Computed values

Ge-I, In<sub>Ge</sub>-N<sub>Ge</sub> complex, at the measured lattice, charge -1, spin 1/2, about C3v symmetry, nucleus: Ge with 4 Ge at 2.45 to 2.47 Å, 6.36 Å from the atom with the most spin, mean of 6 alike / PBEsol on HSE06 geometries (remark: the cell is far too small for this state; sensitive to the k-mesh; the isotropic part lacks core polarization) / ⁷³Ge isotropic HF parameter a -16.3 MHz / b(⁷³Ge) (hyperfine tensor with A∥ = a + 2b) -0.33 MHz